Gd-doped, O-deficient tetragonal ZrO2 (P42/nmc) with Gd on 6.25% of cation sites and compensating vacancies on 1.56% of O sites (coherent with the (001) plane of the polar phase at +2% biaxial strain, in its own most stable orientation, one SQS supercell (Zr30Gd2O63)) was studied in r²SCAN+rVV10 (remark: the tetragonal cell is distorted, and is tetragonal only on average), where its CN_eff(Gd) equals 7.6, its d_mean(Gd), bond length equals 2.365 Å, its CN_eff(Zr) equals 6.1, its d_mean(Zr), bond length equals 2.133 Å, its CN_eff(O) equals 3.1 and its d_mean(O), bond length equals 2.143 Å.

the surface reaction CH3CHCH_ads → CH3CCH_ads + H_ads on Al3Sc(111), Al/Sc termination was studied in rev-vdW-DF2 (remark: this method missed its lab check), where its activation barrier relative to the adsorbed reactant equals 0.43 eV.

Within DFT-r2SCAN, interstitial Be in diamond-cubic Ge (space group Fd-3m) (in the lowest form on its migration path) (remark: this method missed its lab check) is found to have a relaxation volume in charge state +2 with the Fermi level at the valence band maximum of 12.8 Å³ and a defect relaxation volume in charge state +2 at E_F = E_CBM of 27.7 Å³.

A Si atom (in C4H12N2Si; bonded to 2 N, and to 2 Ru and Al of the surface) of reacted SiH2(NMe2)2 (split into C4H12N2Si (on Al and Ru) and 2 × H (on Ru)) on clean (110) surface of RuAl (coverage = 1.00/nm2) was studied in RPBE ΔSCF on r²SCAN+rVV10 geometries (remark: not checked against measurements; other products may be lower), where its core-level Si 2p3/2 binding-energy shift (relative to Si bonded to 2 H and 2 N in gaseous SiH2(NMe2)2, after adding the adsorbate-free surface's work function) equals -1.63 eV.

A Ga atom (bonded to 4 O; 3.36 Å from the defect) at an O vacancy (charge +2; the missing O was bonded to 1 In and 3 Zn; nearest metals Zn at 2.1 Å, In at 2.2 Å, Zn at 2.7 Å, Zn at 2.8 Å and Ga at 3.3 Å) in amorphous InGaZnO4 with a low mass density of 5.53 g cm⁻³ was studied in LAK on r²SCAN geometries (remark: such values missed their lab check; a learned potential made the glass; the sign means little, as η is near 1), where its NQCC C_Q for Ga-71 equals -18.9 MHz.

polar o-HfO2 (011) (bulk Pmn2_1, free-standing slab, 5 cation layers) (indexed on a 3.4 × 5.1 × 3.8 Å cell, with 2 H2O taken up on each face per 43 Å² cell, faces named by its polarization as cut) was studied in r²SCAN+rVV10 (remark: not checked against measurements; the film left that phase as it relaxed, and what it became depends on the search), where its average cation–OH bond length for 2-fold coordinated OH on the positive polar surface equals 2.18 Å, its mean Bader charge on OH bonded to 2 cations at the positive polar face equals -0.69 e, its average bond length of H2O coordinated to 1 cation on the positively polarized surface equals 2.29 Å and its average QTAIM charge of H2O with 1 cation neighbor at the surface with positive polarization charge equals 0.02 e.

the reaction N(CH3)2* + CH3OH* → HN(CH3)2* + CH3O* on Mo(110) was studied in harmonic transition-state theory on optB88-vdW//rev-vdW-DF2 (remark: the same calculation in rev-vdW-DF2 missed its lab check on barriers), where its lg(k_f/s⁻¹) at 200 °C, site-normalised, unit coverages equals 8.0, its lg(k_f/s⁻¹) at 300 °C, site-normalised, unit coverages equals 8.7, its lg(k_f/s⁻¹) at 400 °C, site-normalised, unit coverages equals 9.3 and its log10 of the backward rate constant in site⁻¹ s⁻¹ at 300 °C and unit coverages equals 2.3.

A Ti self-interstitial in titanium monosilicide (TiSi) (space group Pnma) (with one silicon atom dislodged from its original site) was studied in PBEsol + defect scattering theory (remark: not checked against measurements; only the initial slope, as a whole at.% may add far less; less reliable, as a host atom has left its site; it's magnetic in only some functionals), where its direction-averaged residual resistivity per atomic percent in the dilute limit equals 113 μΩ cm per at.%.

Within DFT-HSE06, oxygen interstitial (O_i) in amorphous Ga2O3 (site that forms a peroxide in charge state 0, with O–Ga bond lengths of 2.07 and 2.08 Å for one O and 1.92 and 1.96 Å for the other, E_F at the CBM, referenced to ½O2) (remark: a learned potential made the glass; not checked against measurements, and a related check on crystals missed; one site in one model) is found to have a formation energy in charge state 0 of 0.76 eV and a formation energy in charge state -2 of -2.20 eV.

Interstitial Ar in CoSi2 (space group Fm-3m) was studied in RPBE + defect scattering theory (remark: not checked against measurements; a host atom left its site as it relaxed; may depend on the cell's size), where its specific residual resistivity (dilute limit) equals 21.8 μΩ cm per at.%.

Within ωB97M-V//ωB97X-D3(BJ), gaseous RhCp⁺ (cation of: (cyclopentadienyl)rhodium) is found to have a ground-state multiplicity of 2.

gaseous MnI(CO)3⁻ (doublet, anion of: tricarbonyliodomanganese) was studied in PBE0-D3(BJ)//ωB97X-D3(BJ), where its quartet–doublet electronic energy gap (E_Q − E_D) equals 0.26 eV.

Within transition-state theory on optB88-vdW//r²SCAN+rVV10, butyl(dimethylamino)dimethylsilane adsorbed on bare TiN(100) slab (1.16 nm² supercell) (remark: not checked against measurements; crowded by its periodic images) is found to have an Arrhenius E_des for intact molecular desorption at 250 °C of 1.43 eV, a log10 of the rate coefficient for molecular desorption in s⁻¹ at 150 °C of 3.5, a log10 of the rate coefficient for molecular desorption in s⁻¹ at 250 °C of 6.7, a log10 of the rate coefficient for molecular desorption in s⁻¹ at 350 °C of 8.9 and a log10 of the rate coefficient for molecular desorption in s⁻¹ at 450 °C of 10.5.

the reaction MoO2Br2* + Si* → MoO2Br* + SiBr* on Si-terminated tetragonal MoSi2(112) precovered with 12.1 O per nm² (1.24 nm² cell) was studied in harmonic transition-state theory on r²SCAN+rVV10//rev-vdW-DF2 (remark: the same calculation in rev-vdW-DF2 missed its lab check on clean surfaces' barriers; the surface itself rearranges; the layer has a lower arrangement that the search missed; the barrier may be too high, as the path starts above the reactants' lowest state; the saddle has no imaginary mode on a rigid slab; the layer rearranges into a higher form than its reference, and a lower one may exist; may include a further rebuilding of the surface), where its log10 of the backward rate constant in site⁻¹ s⁻¹ at 300 °C and unit coverages equals -10.0.

Within HSE06 on r²SCAN geometries, an O atom (neighbours Ga at 1.88 Å (which has 4 O), In at 2.14 Å (5 O), In at 2.19 Å (6 O), In at 2.28 Å (5 O); 2.76 Å from the defect) at interstitial H (charge -1; as H on metal; nearest metals In at 1.8 Å, In at 2.1 Å, In at 2.9 Å, In at 2.9 Å and In at 3.2 Å) in a-InGaZnO (In:Ga:Zn = 10:1:1) (remark: such values missed their lab check; a learned potential made the glass; usually not the lowest form at this charge) is found to have an oxygen-17 quadrupolar coupling C_Q of 2.63 MHz and an EFG asymmetry parameter η of 0.83.

Within HSE06 on r²SCAN+rVV10 geometries, wurtzite Al0.83Sc0.17N with Gd on 12.5% of the cation sites (stress-free, one quasi-random Al34Sc8Gd6N48 cell, lowest unconstrained path found for polarization reversal in 48 formula units) (remark: 4f levels left out) is found to have a calculated electronic band gap (at the transition state) of 3.8 eV.

Within LAK on r²SCAN geometries, an O atom (bonded to 2 In and 2 Zn at 1.95 to 2.22 Å) in a-InGaZnO (In:Ga:Zn = 1:1:4) (quenched, defect-free, sample ID 3) (remark: such values missed their lab check; a learned potential made the glass) is found to have an oxygen-17 quadrupolar coupling C_Q of -1.95 MHz.

3.5 O/nm² at the interface of two hcp Ru(10-10) crystals (stacking from bottom to top, close-packed rows parallel) was studied in LAK + Landauer transport (remark: the same calculation in r2SCAN missed its lab check on sharp joins of pure metals; an idealized interface), where its Sharvin-corrected specific resistance equals 0.365 fΩ m², its mean electron reflection probability equals 34.1 % and its area-normalised Landauer conductance, G/A equals 0.9341 ×10¹⁵ S/m².

Within DFT-PBEsol, anatase TiO2 with 1 Ca for Ti and 2 interstitial H in 8 formula units (lowest arrangement found, stress-free, space group P1) (remark: not checked against measurements) is found to have a lowest Γ-point optical phonon frequency (26-atom cell, no LO-TO splitting) of 64 cm-1 and a highest zone-centre optical phonon frequency in the 26-atom cell without LO-TO splitting of 3377 cm-1.

One CH4 molecule in hydrogenated amorphous carbon (a-C:H) with 36% H (modelled as C96H54) was studied in rev-vdW-DF2 on r²SCAN+rVV10 geometries (remark: not checked against measurements; the glass is a bond-switching model), where its median over 5 cells of the minimum solution energy (relative to the free gas, negative if bound) equals -0.27 eV.

Within ωB97M-V/SMD//B3LYP-D4 with 12 explicit outer waters, the aqueous half-reaction [V(OH)(H2O)5]²⁺ + e⁻ ⇌ [V(OH)(H2O)5]⁺ (remark: the method's mean absolute error on like measurements is 0.19 V) is found to have a standard reduction potential E° versus the standard hydrogen electrode of -0.47 V.

Within rev-vdW-DF2, CCCC(ads) → CCC(ads) + C(ads) on Rh(111) (remark: not checked against measurements) is found to have a reaction energy E_rxn, non-interacting separate adsorbates of -0.33 eV.

Within PBE0-D3(BJ)//ωB97X-D3(BJ), the reaction SnOBr(g) + e⁻ → SnO⁺(g) + Br(g) + 2e⁻ (remark: not checked against measurements) is found to have a thermochemical threshold at 0 K of 11.02 eV.

Within scalar-relativistic r²SCAN, an isolated pair of neutral K and Pb atoms (lowest electronic state found, positive if the Pb end is positive) is found to have a net electric dipole at a pair distance of 0.3 Å of 3.26 D, a net electric dipole at a pair distance of 0.35 Å of 3.43 D, a net electric dipole at a pair distance of 0.4 Å of 1.51 D, a net electric dipole at a pair distance of 0.45 Å of -1.51 D, a net electric dipole at a pair distance of 0.5 Å of -2.42 D and a net electric dipole at a pair distance of 0.6 Å of -3.72 D.